Computed values

Calculations on the reaction Si-C + H2S → Si-SH + H-C of one molecule with one Si-C bond in hydrogenated amorphous silicon carbide (SiC:H) with 42% H (modelled as Si40C44H60) (mean over 3 typical bonds) with r2SCAN+rVV10 (remark: barely checked against measurements; the glass is a bond-switching model; probably about 0.2 eV too low, to judge by coupled cluster on molecules; many such bonds gave no path) yield a transition state energy E_TS (referenced to the free gas and pristine glass) of 3.17 eV and an activation energy relative to the molecule's lowest-energy state next to the bond of 2.93 eV.

Calculations on the etch step (*Si)2(*SiCl)SiCl + Cl(g) → (*Si)2SiCl2 + *SiCl• (Cl• breaking the Si-Si dimer bond; biaxially strained by -2%) on Cl-terminated Si(100)-(2×1), one Cl per dimer atom (1.14 nm² supercell) with RPBE//r2SCAN+rVV10 (remark: r2SCAN+rVV10 missed its lab check on barriers; a barrierless path may exist; semilocal DFT tends to lower or remove radicals' barriers; the saddle may be that of another motion; without the halogen atom's spin-orbit coupling) yield an E_TS − E_separated reactants of 0.14 eV.